We ran r2SCAN on Ga segregant at the coincidence interface between Mo(110) and β-Si3N4(0001) (one solute atom per 1.05 nm², matched at 15:2 surface cells, rotated by 19.5°, Si3N4 strained by 3.6% and 1.5%) (remark: not checked against measurements; an idealized interface, with no sites tried inside the Si3N4) and found that its segregation energy at the most stable site, relative to a substitutional site in bulk Mo (negative = favorable segregation) is -0.65 eV.
When Rh at the Mo Σ3 (111) symmetric tilt GB with [1-10] tilt axis (bcc) (one solute atom per 0.69 nm²) is calculated with RPBE (remark: the same calculation in r2SCAN missed its lab check), the segregation energy at the most stable site, relative to a substitutional site in bulk Mo (negative = favorable segregation) is -1.24 eV.
We ran r2SCAN on Pt at the coincidence boundary between Mo (110) and TiN (001) (substituting on the most open Mo site, one solute atom per 0.84 nm², matched at 12:10 surface cells, rotated by 26.2°, TiN strained by -1.9% and -4.1%) (remark: not checked against measurements; an idealized interface, with no sites tried inside the TiN) and found that its segregation energy ΔE_seg from a bulk Mo substitutional site (negative if bound) is -0.98 eV.
When the V impurity at the Mo(110)/bcc-Ta(110) coincidence-site-lattice interface (substituting on the most compressed Mo site, one solute atom per 0.63 nm², matched at 9:8 surface cells, rotated by 19.5°, Ta strained by 1.1% and 1.1%) is calculated with r2SCAN (remark: not checked against measurements; an idealized interface, with no sites tried inside the Ta; an atom of the conductor has entered the other material), the segregation energy ΔE_seg from a bulk Mo substitutional site (negative if bound) is 0.06 eV.